Calculated properties

crystal & symmetry & functional & theoretical Eg [eV] \\
\hline
Rb2ScAlF4Cl4 & I4/mmm & r2SCAN & 4.87 \\
BSi2As & #122 & LAK & 0.61 \\